compound, space group, system, functional, remark, result
AlSb, F-43m, "(111) surface, 21.4 Å slab, with a stepped cut in a cell of 8.73 × 8.73 Å at 60°, on one of the slab's two faces, for the outermost Sb atom", DFT-r2SCAN, "the clean faces are a reconstruction, which may need heat to form; may depend on the slab's thickness", Bader effective charge Q -1.48 e; minimum Sb-Al distance 2.615 Å
Ni2Al3(10-10) slab, "P-3m1, No. 164", "D513 structure, 17.3 Å slab, cut between atomic planes 1.16 Å apart, with Al outermost on one side and Ni and Al on the other, reconstructed in a cell of 6.30 × 6.30 Å at 101°, on the side cut with Al outermost, for the Al atom 2.30 Å below the outermost atom", DFT-r2SCAN, -, Bader effective charge Q 1.72 e; minimum Al-Ni distance 2.422 Å
CaO(110) slab, "Fm-3m, No. 225", "Ca site 1.57 Å under the highest surface atom, stepped slab, 15.2 Å thick, 4.79 × 6.78 Å² cell", DFT-r2SCAN, -, Bader effective charge Q 1.51 e; minimum Ca-O distance 2.241 Å
LiNbO3(10-11) slab, "R3c, No. 161", "LiNbO3 structure type, stepped 16.9 Å slab, surface cell 5.50 Å × 9.11 Å, γ = 94°, on one slab face, the Li site 1.09 Å beneath the outermost atom", DFT-r2SCAN, "may depend on the slab's thickness; the slab may have begun to change phase, so it may depend on the thickness", Bader effective charge Q 0.91 e; minimum Li-O distance 1.936 Å